Calculated properties

[PET-OMAD-S+D3(BJ) (machine-learned potential)] Cs2GeClBr5 (I4mm): elastic stiffness c44 = 12.95 GPa, Hill-averaged Poisson ratio = 0.253, longitudinal wave speed c_L in a polycrystal = 2.515 km/s, transverse acoustic velocity v_T in polycrystalline form = 1.447 km/s, θ_D from the mean sound velocity = 153.9 K
[r²SCAN] Cu2CdZnO4 (I-42m): shear modulus (VRH average) = 46.90 GPa, Hill-averaged Young's modulus = 127.3 GPa, elastic stiffness c11 = 317.9 GPa, elastic stiffness c12 = 140.5 GPa, elastic stiffness c13 = 72.29 GPa, elastic stiffness c33 = 193.6 GPa
[TASK] AgTl2AsS2 (I-4m2), under 1 GPa: calculated E_gap = 0.00 eV
[PET-OMAD-S (machine-learned potential)] MgCd3Te3Se (R3m): bulk modulus B_0 = 40 GPa
[WC] SrPdAu4 (Amm2): N(E) within ~0.4 eV of E_F = 0.271 states/eV per atom
[GFN1-xTB (tight binding)] δ′-Ti2N: lowest zone-center optical phonon frequency (negative if imaginary) = 197.7 cm⁻¹
[r²SCAN+rVV10] Sn2TeSe4S2 (C2) (remark: without LO-TO splitting): highest phonon wavenumber at q = 0 (without LO–TO splitting) = 293 cm⁻¹
[GGA-PBEsol] Sr2SiSe5 (Cm), lattice fixed to that of Ba2SiSe5: avg. NN distance r_NN = 2.510 angstrom, average nearest-neighbor distance at the 10-coordinate Sr site = 3.433 angstrom